compound	space group	case	theory	result
hexagonal PtFeSb	P-62m, #189	at a pressure of 2 GPa	GGA-PBE	DOS near E$_{F}$ (about ±0.2 eV) 1.097 states/eV per atom; spin polarization near E$_{F}$ -55.57 %; highest spin magnetic moment among all atomic sites 2.592 μB
tetragonal SiGa	I-4m2, #119	-	PW91	DOS near E$_{F}$ (about ±0.2 eV) 0.455 states/eV per atom; mean carrier speed at the Fermi energy 11.19 10⁵ m/s
orthorhombic WRuO$_{5}$	Amm2, #38	-	LDA	DOS near E$_{F}$ (about ±0.2 eV) 0.244 states/eV per atom
PdNi	R-3m	-	GGA-PBE	DOS near E$_{F}$ (about ±0.2 eV) 1.621 states/eV per atom; mean carrier speed at the Fermi energy 2.803 10⁵ m/s; spin polarization near E$_{F}$ -78.20 %; highest spin magnetic moment among all atomic sites 0.827 μB; E − E(C2/m) 31.30 meV per atom
TiVCu2	Pmm2	-	AM05+SOC	DOS near E$_{F}$ (about ±0.2 eV) 0.794 states/eV per atom; mean carrier speed at the Fermi energy 3.270 10⁵ m/s
trigonal TaGaCGe	P3m1, #156	-	r²SCAN	DOS near E$_{F}$ (about ±0.2 eV) 0.397 states/eV per atom
SrHfBr2	P-3m1	-	GGA-PBEsol	DOS near E$_{F}$ (about ±0.2 eV) 0.459 states/eV per atom; mean carrier speed at the Fermi energy 3.139 10⁵ m/s
Mo$_{3}$TaS$_{8}$	-	two-dimensional (2D) nanosheet, lattice fixed to that of TaMo$_{3}$Se$_{8}$	r2SCAN+rVV10	DOS near E$_{F}$ (about ±0.2 eV) 0.206 states/eV per atom